Calculated properties

Compound & Space group & System & Functional & Density of states N(E) averaged over approximately EF ± 0.4 eV [states/eV per atom] \\
\hline
312 MAX phase Zr3C2Sn & - & Mo incorporated on the Zr sublattice (Mo_Zr) (3-fold site), 1 in every 18 substituted & MS-PBEl & 0.334 \\
trigonal Pt2Al3 & P-3m1 & - & optB88-vdW & 0.189 \\
tetragonal MgTi2Sn & P4/mmm & - & r²SCAN+SOC & 0.913 \\
tetragonal NbPd5Al & P4/mmm & Cu incorporated on the Pd sublattice (Cu_Pd) (11-fold site), 1 in every 20 substituted & HSE06 hybrid DFT & 0.394 \\
trigonal PtTiNb2S8 & P3m1 & neutral Pt on the S site (Pt_S) (site 2 of 8), 36 atoms/cell & HSE06+D3(BJ) & 0.322 \\
trigonal BaScP2O8 & P-3m1 & - & OFR2 & 0.679 \\
L12 TiAl3 & Pm-3m & - & r²SCAN+SOC & 0.515 \\
rhombohedral Ga2Al3N3P2 & R3m & Ge incorporated on the P sublattice (Ge_P) (next to 1 Al and 3 Ga), 1 in every 8 substituted & optB86b-vdW & 0.113 \\